Simulation summary

PBEsol on HSE06 geometries run on quartz (SiO2) (P3221), Al_Si–Ge_Si center, charge 0, spin 1/2, about C1 symmetry, nucleus: O with 1 Ge at 1.80 Å and 1 Al at 1.84 Å, with the most spin (remark: HSE06, which gave the structure, may spread the hole too far) finished: isotropic ¹⁷O hyperfine coupling a = -16.1 MHz, axial ¹⁷O hyperfine coupling b (A∥ = a + 2b) = -71.5 MHz, quadrupole coupling eQVzz/h of ¹⁷O = -5.31 MHz, net spin on the atom (in its Voronoi cell) = 0.484 electrons